Computed values

| compound | case | theory | remark | ¹⁷O quadrupolar coupling constant C_Q [MHz] |
|---|---|---|---|---|
| amorphous InGaZnO4 of low density (5.53 g/cm³) | O atom (bonded to 1 In, 1 Ga and 1 Zn; 2.48 Å from the defect) at interstitial H (charge -1; as H on metal; nearest metals Ga at 1.7 Å, Ga at 2.0 Å, Zn at 2.9 Å, Ga at 2.9 Å and Ga at 3.4 Å) | LAK on r²SCAN geometries | such values missed their lab check; a learned potential made the glass; usually not the lowest form at this charge; includes a lasting rearrangement of the glass | 3.67 |